Formula & Symmetry & Functional & Remark & Harmonic average of the effective mass of holes over crystal directions [m_0] \\
\hline
K2SrOsO6 & Fm-3m & PBEsol & doubtful & 2.703 \\
WMoSc$_{2}$Mg$_{2}$O$_{8}$ & C2/m & HSE06 & not the ground state; doubtful & 1.643 \\